Computed values

Si(110), with one H on each top Si atom, SiHCl3 adsorbed, 1.25 nm² cell
functional: transition-state theory on HSE06-D3(BJ)//r²SCAN+rVV10
remark: not checked against measurements
base-10 logarithm of the rate constant for desorption of the intact molecule in s⁻¹ at 150 °C: 12.4
base-10 logarithm of the rate constant for desorption of the intact molecule in s⁻¹ at 250 °C: 13.0

a-SiO2 (4.1 OH/nm²) after the reaction O-H* + Ru(tmm)(CO)3 → O-Ru(CO)3(tmm·H)*, H2 adsorbed, 1.45 nm² surface unit cell
functional: transition-state theory on optB88-vdW//r²SCAN+rVV10
remark: not checked against measurements; one patch of a glass that a learned potential made; the slab has a lower form
base-10 logarithm of the rate constant for desorption of the intact molecule in s⁻¹ at 150 °C: 12.9
base-10 logarithm of the rate constant for desorption of the intact molecule in s⁻¹ at 250 °C: 13.0
base-10 logarithm of the rate constant for desorption of the intact molecule in s⁻¹ at 350 °C: 13.1
base-10 logarithm of the rate constant for desorption of the intact molecule in s⁻¹ at 450 °C: 13.1

clean TiN(100), tricarbonyl(1,3-cyclohexadiene)ruthenium adsorbed on a full inhibitor layer of butanethiol (bound by BuSH → C4H9S* + ½ H2; 5.6 per nm²), 1.78 nm² surface unit cell
functional: transition-state theory on optB88-vdW//r²SCAN+rVV10
remark: not checked against measurements; its electronic state is in doubt; the reference layer relaxed to a lower form; with estimated vibrations
base-10 logarithm of the rate constant for desorption of the intact molecule in s⁻¹ at 150 °C: 12.9

Cu(111) (clean surface), full inhibitor layer of 1,3-diisopropylimidazol-2-ylidene (bound by IiPr → IiPr*), 1.48 nm² slab cell, inhibitor loading 1.3 molecules/nm²
functional: transition-state theory on optB88-vdW//r²SCAN+rVV10
remark: r2SCAN+rVV10 missed its lab check on layers' densities and losses
base-10 logarithm of the rate constant for desorption of the intact molecule in s⁻¹ at 150 °C: -6.0
base-10 logarithm of the rate constant for desorption of the intact molecule in s⁻¹ at 250 °C: -1.4
base-10 logarithm of the rate constant for desorption of the intact molecule in s⁻¹ at 350 °C: 1.7
base-10 logarithm of the rate constant for desorption of the intact molecule in s⁻¹ at 450 °C: 3.9

Mo(110) (clean surface), bis(ethylbenzene)molybdenum adsorbed on a full inhibitor layer of butanethiol (bound by BuSH → C4H9S* + ½ H2; 5.9 per nm²), less one molecule per cell,, 1.54 nm² surface unit cell
functional: transition-state theory on r²SCAN+rVV10
remark: not checked against measurements; a structure isn't fully relaxed; with estimated vibrations
base-10 logarithm of the rate constant for desorption of the intact molecule in s⁻¹ at 150 °C: 12.0

amorphous Al2O3 with 7.2 OH/nm², tetrakis(dimethylamido)molybdenum adsorbed on a full inhibitor layer of bis(dimethylamino)dimethylsilane (bound by SiMe2(NMe2)2 + H* → SiC4H12N* + C2H7N; 1.8 per nm²), less one molecule per cell,, 1.11 nm² surface unit cell
functional: transition-state theory on rev-vdW-DF2//r²SCAN+rVV10
remark: not checked against measurements; its electronic state is in doubt; one patch of a glass that a learned potential made; the slab has a lower form; with estimated vibrations
base-10 logarithm of the rate constant for desorption of the intact molecule in s⁻¹ at 150 °C: 11.1

amorphous HfO2 with 6.7 OH/nm², full inhibitor layer of diethyl sulfide (bound by Et2S → Et2S*), 1.19 nm² slab cell, inhibitor loading 2.5 molecules/nm²
functional: transition-state theory on ωB97M-V//r²SCAN+rVV10
remark: r2SCAN+rVV10 missed its lab check on layers' densities and losses; one patch of a glass that a learned potential made; this layer may not form
base-10 logarithm of the rate constant for desorption of the intact molecule in s⁻¹ at 150 °C: 8.2
base-10 logarithm of the rate constant for desorption of the intact molecule in s⁻¹ at 250 °C: 9.9
base-10 logarithm of the rate constant for desorption of the intact molecule in s⁻¹ at 350 °C: 11.0
base-10 logarithm of the rate constant for desorption of the intact molecule in s⁻¹ at 450 °C: 11.8

bare Ru(0001), (benzene)(1,3-cyclohexadiene)ruthenium adsorbed on a full inhibitor layer of acetic acid (bound by AcOH → C2H3O2* + ½ H2; 7.6 per nm²), less one molecule per cell,, 1.57 nm² cell
functional: transition-state theory on r²SCAN+rVV10
remark: not checked against measurements; with estimated vibrations
base-10 logarithm of the rate constant for desorption of the intact molecule in s⁻¹ at 150 °C: 12.9